DFT results

Q: What does BLYP give for trigonal MoN2Ti (P-3m1, no. 164) (remark: doubtful)?
A: The density of states within about 0.2 eV of the Fermi level is 0.288 states/eV per atom and the mean Fermi velocity is 3.374 10⁵ m/s.

Task: estimate the DFT (PBE) result for a thin film exposing the (10-10) face of CNb2 (slab thickness of about 8 Å).
Answer: density of states within about 0.2 eV of the Fermi level 0.854 states/eV per atom

Q: What does DFT (PBEsol) give for a (110) slab of CsCl-type AlFe (d_slab = 8.1 Å)?
A: The density of states within about 0.2 eV of the Fermi level is 0.985 states/eV per atom, the spin polarisation near the Fermi level is -58.67 % and the largest spin moment on one atom is 2.178 μB.

Q: What does DFT (r2SCAN) give for a (001) slab of MnP-type CrP (d_slab = 8.9 Å)?
A: The density of states within about 0.2 eV of the Fermi level is 0.540 states/eV per atom, the spin polarisation near the Fermi level is -15.15 % and the largest spin moment on one atom is 2.572 μB.

Q: What does DFT (PBEsol) give for a thin film exposing the (001) face of BaSi (slab thickness of about 10 Å)?
A: The density of states within about 0.2 eV of the Fermi level is 0.761 states/eV per atom.

Q: What does DFT (PBE) give for a thin film exposing the (001) face of In (roughly 7 Å in thickness, outermost In sites occupied by Ni)?
A: The density of states within about 0.2 eV of the Fermi level is 1.023 states/eV per atom, the spin polarisation near the Fermi level is -21.92 % and the largest spin moment on one atom is 0.249 μB.

Task: estimate the DFT (r2SCAN) result for a (010) slab of orthorhombic Ge2Ti (Immm, no. 71) (d_slab = 5.3 Å).
Answer: density of states within about 0.2 eV of the Fermi level 0.589 states/eV per atom

Q: What does DFT-LDA give for a thin film exposing the (010) face of Cu2Ni (slab thickness of about 11 Å)?
A: The density of states within about 0.2 eV of the Fermi level is 0.750 states/eV per atom.